DFT results

[r2SCAN meta-GGA] Ge2 La1 Pd2 [I4/mmm], (001) surface plane, terminated by half a layer of La, with Ge beneath: average surface stress (fxx + fyy)/2 (positive in tension) = 1.0 N/m
[r2SCAN meta-GGA] Ag3 F8 Pd1 [R-3m], (01-12) surface plane, terminated by half a layer of Ag, with F beneath: average surface stress (fxx + fyy)/2 (positive in tension) = 0.3 N/m